* BaPtIn (P-6m2): DFT (PBE) DOS within ~0.2 eV of EF 0.747 states/eV per atom, mean Fermi speed 4.389 10⁵ m/s
* ZrMoS₄ (P6̄m2, no. 187): r2SCAN+D3(BJ) (remark: doubtful) DOS within ~0.2 eV of EF 0.146 states/eV per atom
* Ti₂TaNbN₄ (R3m, no. 160), -1.6% biaxial strain in the (0001) plane: DFT (PBEsol) DOS within ~0.2 eV of EF 0.422 states/eV per atom, strain-induced change in total energy 7.460 meV per atom, mean in-plane stress σ∥ (positive = tensile) -7.587 GPa
* MnCo (P-6m2): DFT-LDA DOS within ~0.2 eV of EF 1.232 states/eV per atom, mean Fermi speed 3.326 10⁵ m/s
* GST124 (R3̄m, no. 166), +1% biaxial strain in the (0001) plane: DFT (PBEsol) (remark: doubtful) DOS within ~0.2 eV of EF 0.353 states/eV per atom
* B2 RuAl (Pm-3m): revPBE DOS within ~0.2 eV of EF 0.824 states/eV per atom, mean Fermi speed 5.364 10⁵ m/s
* In₂NSb (R3m, no. 160): r2SCAN meta-GGA DOS within ~0.2 eV of EF 0.293 states/eV per atom
* Heusler TiNi₂In, +1.5% biaxial strain in the (001) plane, other dimensions held: optB86b-vdW DOS within ~0.2 eV of EF 0.909 states/eV per atom, mean Fermi speed 2.781 10⁵ m/s
* anatase-type iridium oxide: DFT (PBEsol) DOS within ~0.2 eV of EF 0.603 states/eV per atom, modulus of rigidity (Hill average) 79.72 GPa, Young's modulus (Voigt–Reuss–Hill average) 211.9 GPa, E − E_rutile 302.8 meV per atom, polycrystalline Poisson's ratio ν (Hill average) 0.329, polycrystalline longitudinal elastic wave velocity vl 5.501 km/s
* W₃Ge₂Si₄ (C2/m, no. 12), +1.5% shear strain between [001] and [010]: DFT (PBEsol) DOS within ~0.2 eV of EF 0.131 states/eV per atom, strain-induced change in total energy 1.779 meV per atom, σ_shear 2.712 GPa
* HfMoNb₂N₄ (Pmm2, no. 25), on the lattice of HfZrNb2N4: DFT (PBEsol) DOS within ~0.2 eV of EF 0.219 states/eV per atom
* NiCu3 (I4/mmm): DFT (PBE) DOS within ~0.2 eV of EF 0.463 states/eV per atom, mean Fermi speed 5.563 10⁵ m/s, orientationally averaged unscreened plasma frequency 5.942 eV, intraband plasma frequency ωp (E ∥ ab) 5.790 eV, ħω_p,c 6.236 eV, ρ0λ averaged over transport directions 8.546 10⁻¹⁶ Ω m²
* NbGe₂Sb (R3m, no. 160): SCAN DOS within ~0.2 eV of EF 0.530 states/eV per atom, mean Fermi speed 3.854 10⁵ m/s
* SnGe₅ (Imm2, no. 44), +2.4% biaxial strain in the (100) plane: DFT (PBEsol) DOS within ~0.2 eV of EF 0.060 states/eV per atom, strain-induced change in total energy 11.21 meV per atom, mean in-plane stress σ∥ (positive = tensile) 2.998 GPa
* Sr₂Ga₃Al₅ (P2, no. 3), -3.6% uniaxial strain along [001]: optB88-vdW DOS within ~0.2 eV of EF 0.220 states/eV per atom
* Ti₂ZrS₃Se₃ (P3m1, no. 156): DFT-LDA (remark: doubtful) DOS within ~0.2 eV of EF 0.238 states/eV per atom